DFT results

Q: What does PBEsol on HSE06 geometries give for a W(Hf) center in hafnium(IV) oxide (Pca21, orthorhombic) (charge 0, spin 1, about C1 symmetry, nucleus: Hf with 7 O at 2.04 to 2.24 Å, 3.43 Å from the atom with the most spin) (remark: hardly checked against measurements for such a metal; the electron may be partly the host's own; the isotropic part lacks core polarization)?
A: The Hf-177 isotropic HFCC is 13.1 MHz and the dipolar ¹⁷⁷Hf hyperfine coupling constant T (A∥ = a_iso + 2T) is 0.27 MHz.

Q: What does PBEsol on HSE06 geometries give for Al on Hf's site next to La on Zr's site in HfZrO4 (Pc) (polar orthorhombic phase, Hf and Zr in alternate (001) planes, charge -1, spin 1/2, about C1 symmetry, nucleus: Hf with 7 O at 2.02 to 2.35 Å, 3.65 Å from the atom with the most spin) (remark: this charge is never the stable one; the isotropic part lacks core polarization)?
A: The Hf-177 isotropic HFCC is -6.38 MHz and the dipolar ¹⁷⁷Hf hyperfine coupling constant T (A∥ = a_iso + 2T) is 1.09 MHz.